Simulation summary

formula  system  functional  adsorption energy E$_{ads}$ of CO on a surface metal or metalloid cation [eV]
beta-Sr$_{2}$SiO$_{4}$  (10$\bar{1}$) slab  DFT-r2SCAN  -0.28